First-principles data

Q: What does HSE06-D3(BJ)//r2SCAN+rVV10 give for the reaction GaCl2* → GaCl* + Cl* (decomposition of an adsorbed fragment; the group's Cl moves to a surface Si atom that is three or more bonds from its site, and its Ga atom bonds to a surface Si atom that is two bonds from its site) at the two atoms of one dimer (Si-GaCl2 and Si-Cl) on otherwise unpassivated Si(001)-(2×1) (2.36 nm² supercell) (remark: r2SCAN+rVV10 missed its lab check on barriers; a lower path may exist; a state with two lone dangling bonds may have a lower, spin-polarized form; the reference surface isn't in its lowest form)?
A: The activation energy from an intermediate is 0.04 eV and the activation energy of the reverse reaction is 0.74 eV.

Q: What does rev-vdW-DF2//r2SCAN+rVV10 give for the reaction O-Zr(NMe2)3* + NH3 → O-Zr(NH2)(NMe2)2* + HNMe2 (co-reactant's ligand exchange; following O-H* + Zr(NMe2)4 → O-Zr(NMe2)3* + HNMe2; the grafted Zr is bonded to one O and one OH of the surface) on silanol-terminated SiO2(101) in the α-cristobalite structure, α_OH = 4.9 OH/nm² (single silanols only) (1.63 nm² supercell) (remark: r2SCAN+rVV10 missed its lab check on barriers; a barrierless path may exist; a lower path may exist)?
A: The E_a from the adsorbed state is 1.09 eV and the E_TS relative to separated reactants is 0.46 eV.